Simulation summary

rev-vdW-DF2 run on platinum palladium sulfide PtPdS4 in P2_1/c finished: theoretical E_g = 0.32 eV
B3LYP+D3(BJ)-ATM run on yttrium aluminum oxide YAlO3 in Imma finished: theoretical E_g = 6.45 eV
DFT-PBE run on magnesium zinc oxide MgZnO2 in P3m1 finished: theoretical E_g = 1.55 eV; vs observed: Mg0.5Zn0.5O (alloy): band gap 4.5 eV (film)
HSE06@PBE run on Cd3Pb3S5Se in P3m1 finished: theoretical E_g = 1.08 eV